Simulation summary

formula; method; result
Ca5Si3 in contact with Si (111), with P segregated at the interface; DFT-r2SCAN; interface energy -0.14 J/m²
KNbO3/SrSn0.5Zr0.5O3, (001) orientation, at the in-plane lattice constant of SrSn0.5Zr0.5O3; a dielectric-dependent hybrid with spin–orbit coupling; "hole barrier from the first layer into the second 0.859 eV; theoretical first layer's gap 2.738 eV; theoretical second layer's gap 6.703 eV"